Computed values

- amorphous SiO2 with 4.1 OH/nm², reaction [C4H10O3P]* + Mo(CO)6 → [C4H10O3P]Mo(CO)5* + CO at a full inhibitor layer of butylphosphonic acid (bound by BuPO3H2 + OH* → PC4H10O3* + H2O; 3.4 per nm²), 1.45 nm² surface unit cell: r2SCAN+rVV10 (remark: an unconfirmed saddle; one patch of a glass that a learned potential made; the slab has a lower form) reacting Mo-O distance at the transition state 2.86 Å, reacting Mo-C distance at the transition state 3.05 Å